When Cd2BaP2 [P-3m1] is calculated with LDA, the formation energy is -0.62 eV per atom.